PBEsol ΔSCF on r2SCAN+rVV10 geometries run on Si(100)-(2×1), with one Cl on each dimer atom, Si atom (in F2Si; bonded to 2 F, and to Cl and Si of the surface) of reacted SiF2 (turned into ClF2Si (with Cl from the slab, on Si)), coverage 0.85 per nm² (remark: its lab check passed, but had no case like this; other products may be lower) finished: Si 2p3/2 binding energy (referenced to the vacuum level of the adsorbate-free surface, calibrated to one measured line) = 107.84 eV, ΔEB(Si 2p3/2) relative to the substrate line = 2.84 eV
PBEsol ΔSCF on r2SCAN+rVV10 geometries run on bare β-Si3N4(10-10), surface Si atom (bonded to 3 N, and to N of the adsorbate; 0.2 Å above the adsorbate-free surface's top heavy atom) beside intact adsorbed aniline, coverage 0.76 per nm² (remark: its lab check passed, but had no case like this; at best metastable, as a reacted form is lower; a bond of the surface opens) finished: Si 2p3/2 binding energy (referenced to the vacuum level of the adsorbate-free surface, calibrated to one measured line) = 108.15 eV, ΔEB(Si 2p3/2) relative to the substrate line = 0.88 eV
r2SCAN ΔSCF on r2SCAN+rVV10 geometries run on bare α-quartz SiO2(0001), closed by siloxane bridges, surface Si atom (bonded to 3 O, and to N of the adsorbate; 0.1 Å below the adsorbate-free surface's top heavy atom) beside the adsorbed product of the step SiMe3(NMe2) → SiMe3* + NMe2*, coverage 0.70 per nm² (remark: its lab check passed, but had no case like this; the product may have lower forms) finished: Si 2p3/2 binding energy (referenced to the vacuum level of the adsorbate-free surface, calibrated to one measured line) = 108.34 eV, ΔEB(Si 2p3/2) relative to the substrate line = -0.64 eV, Si 2p3/2 XPS shift due to initial-state effects, measured from the substrate's own peak = -0.33 eV, final-state term of ΔEB(Si 2p3/2) relative to the substrate peak = -0.31 eV
HSE06 ΔSCF on r2SCAN+rVV10 geometries run on pristine (001) facet of m-HfO2, Si atom (in Cl4Si2; bonded to 2 Cl and Si, and to O of the surface; one of 2 alike) of reacted Si2Cl6 (split into Cl4Si2 (on O) and 2 × Cl (on Hf)), coverage 0.95 per nm² (remark: its lab check passed, but had no case like this; the surface is metastable, as it has a lower form; other products may be lower) finished: Si 2p3/2 binding energy (referenced to the vacuum level of the adsorbate-free surface, calibrated to one measured line) = 107.21 eV
HSE06 ΔSCF on r2SCAN+rVV10 geometries run on bare Si0.5Ge0.5(100) in the p(2×2) buckled-dimer reconstruction, surface Si atom (bonded to Si and 2 Ge, and to F of the adsorbate; 0.5 Å below the adsorbate-free surface's top heavy atom; one of 2 alike) beside reacted WF6 (split into F5W (on Ge and Si) and F (on Si)), coverage 0.82 per nm² (remark: its lab check passed, but had no case like this; one random arrangement of the alloy; other products may be lower; less sure, as electrons probably drifted into a level that the hole pulls down) finished: Si 2p3/2 binding energy (referenced to the vacuum level of the adsorbate-free surface, calibrated to one measured line) = 105.29 eV, ΔEB(Si 2p3/2) relative to the substrate line = 1.07 eV
r2SCAN ΔSCF on r2SCAN+rVV10 geometries run on amorphous Al2O3 surface at a coverage of 7.2 OH per nm², Si atom (bonded to 3 O and C) of intact adsorbed SiPh(OMe)3, coverage 0.45 per nm² (remark: its lab check passed, but had no case like this; one small patch, and a learned potential made the glass; the surface is metastable, as it has a lower form) finished: Si 2p3/2 binding energy (referenced to the vacuum level of the adsorbate-free surface, calibrated to one measured line) = 107.82 eV
RPBE ΔSCF on r2SCAN+rVV10 geometries run on clean CoSi2(111) surface with Si–Co–Si trilayer termination, surface Si atom (bonded to 2 Co, and to O and Cl of the adsorbate; 0.7 Å above the adsorbate-free surface's top heavy atom) beside reacted MoOCl4 (split into Cl2MoO (on Co and Si), Cl (on Si) and Cl (on Co and Si)), coverage 0.91 per nm² (remark: its lab check passed, but had no case like this; other products may be lower) finished: Si 2p3/2 core-level binding energy relative to EF (calibrated against one experimental peak) = 100.19 eV, ΔEB(Si 2p3/2) relative to the substrate line = 0.70 eV
PBEsol ΔSCF on r2SCAN+rVV10 geometries run on bare C54-phase TiSi2(001), surface Si atom (bonded to 2 Si and 4 Ti, and to W of the adsorbate; 0.1 Å above the adsorbate-free surface's top heavy atom; one of 2 alike) beside reacted WCl6 (split into Cl3W (on Si and Ti) and 3 × Cl (on Ti)), coverage 0.64 per nm² (remark: its lab check passed, but had no case like this; the thin slab distorts; the surface is metastable, as it has a lower form; other products may be lower) finished: Si 2p3/2 core-level binding energy relative to EF (calibrated against one experimental peak) = 99.07 eV, ΔEB(Si 2p3/2) relative to the substrate line = -0.08 eV